reaction Ti(N(CH3)2)2Cl2* → Ti(N(CH3)2)2Cl* + Cl* on Al-terminated γ-TiAl(110) / r2SCAN+rVV10//rev-vdW-DF2 (remark: the same calculation in rev-vdW-DF2 missed its lab check; the slab's lower magnetic state isn't used) / activation barrier from the adsorbed reactant: 0.64 eV / energy of the transition state relative to the gas-phase reactant: -1.87 eV
Pt single atom on a free-standing 1H-WSe<sub>2</sub> monolayer with a single O-for-Se substitution in the top Se layer, adsorbed from above, 81-atom sheet supercell / HSE06+rVV10 on r2SCAN+rVV10 geometries / highest filled level relative to the vacuum (on the atom's side): -5.47 eV / lowest empty level relative to the vacuum (on the atom's side): -3.51 eV
gaseous SiCl(CO), name: carbonylchlorosilicon / ωB97M-V//ωB97X-D3(BJ) (remark: not checked against measurements) / adiabatic ionization energy: 7.33 eV
elementary step *C<sub>2</sub>H<sub>5</sub> → *CH<sub>3</sub>CH + *H on tetragonal-phase MoSi<sub>2</sub>(110) with mixed Mo/Si termination / rev-vdW-DF2 (remark: this method missed its lab check) / activation barrier from the adsorbed reactant: 0.50 eV
gaseous AlH2(SiMe3), name: dihydrido(trimethylsilyl)aluminium / B2GP-PLYP-D3(BJ)//ωB97X-D3(BJ) (remark: not checked against measurements) / vertical ionization energy: 8.73 eV / adiabatic ionization energy: 7.89 eV / vertical electron affinity: 0.32 eV / adiabatic electron affinity: 0.57 eV / anion vertical detachment energy: 1.13 eV
formation of CHCHC* and adsorbed atomic carbon from CCHCHC* on iridium (111) precovered with O at an areal density of 3.9 at./nm², lateral cell area: 1.03 nm² / RPBE//rev-vdW-DF2 (remark: not checked against measurements) / reaction energy (each species adsorbed separately): 0.92 eV
reaction Al(MeCp)(CH3)2* → Al(MeCp)(CH3)* + CH3* on Al/Sc-terminated Al3Sc(111) / optB88-vdW//rev-vdW-DF2 (remark: this method puts whole depositions too far uphill) / reaction energy (each species adsorbed separately): 0.03 eV
the reaction RuO(Cp)* → RuO* + (Cp)* on Ru(10-15) / RPBE//rev-vdW-DF2 (remark: this method puts whole depositions too far uphill) / reaction energy (each species adsorbed separately): -0.34 eV
amorphous In-Ga-Zn-O (In:Ga:Zn = 4:2:3), In atom (bonded to 5 O; 2.78 Å from the defect) at interstitial H (charge +1; as a hydroxyl; nearest metals Ga at 2.5 Å, In at 2.5 Å, In at 2.6 Å, Ga at 2.7 Å and In at 2.8 Å) / LAK on r2SCAN geometries (remark: such values missed their lab check, which had only other elements; a learned potential made the glass) / quadrupole coupling C_Q of ¹¹⁵In: 186 MHz
Br_Se point defect in suspended monolayer 1T-HfSe<sub>2</sub> / rev-vdW-DF2 (remark: a shallow level, mostly set by the cell's size; depends on the cell's size; such values missed their lab check) / transition level above valence band (+1/0): 0.38 eV / transition level below conduction band (+1/0): 0.19 eV / transition level relative to the vacuum level (+1/0): -5.32 eV
gas-phase ligand exchange Ru(C2H5)Cp(CO)2 + BH3 → RuHCp(CO)2 + BH2CH2CH3 / r2SCAN-D4//ωB97X-D3(BJ) (remark: not checked against measurements) / reaction enthalpy at 298 K: -80.8 kJ/mol
gas-phase dissociative ionization e⁻ + RhMeCl2 → RhCl2 + CH3⁺ + 2 e⁻ / PBE0-D3(BJ)//ωB97X-D3(BJ) (remark: not checked against measurements; a ground state's spin is unsure) / thermochemical threshold energy at 0 K: 11.93 eV